Calculations on La3FeO6 (Cmc21, #36) with hybrid DFT (HSE06) yield an onset of strong absorption (10 per μm) of 5.319 eV, a reflectance at 589 nm of 10.76 %, a refractive index at 589 nm of 1.976, an extinction coefficient at 589 nm of 0.000, a refractive index at 193 nm of 2.304 and an extinction coefficient at 193 nm of 0.425.
With hybrid DFT (HSE06), we obtain for Al3GaO4 (C2, #5) (+2% biaxial strain parallel to (001)) an onset of strong absorption (10 per μm) of 3.787 eV, a reflectance at 589 nm of 11.07 %, a refractive index at 589 nm of 1.998, an extinction coefficient at 589 nm of 0.000, a refractive index at 193 nm of 1.791 and an extinction coefficient at 193 nm of 0.644.
With hybrid DFT (HSE06), we obtain for CdPb3SSe3 (Amm2, #38) (Pm ordering) an onset of strong absorption (10 per μm) of 2.016 eV, a reflectance at 589 nm of 43.09 %, a refractive index at 589 nm of 4.740, an extinction coefficient at 589 nm of 0.606, a refractive index at 193 nm of 0.982 and an extinction coefficient at 193 nm of 1.594.
With DFT (PBEsol), we obtain for thortveitite-type Sc2Ge2O7 (C2/m, #12) an onset of strong absorption (10 per μm) of 4.805 eV, a reflectance at 589 nm of 11.71 %, a refractive index at 589 nm of 2.040, an extinction coefficient at 589 nm of 0.000, a refractive index at 193 nm of 2.365 and an extinction coefficient at 193 nm of 1.081. In experiments on it, the refractive index is 1.847.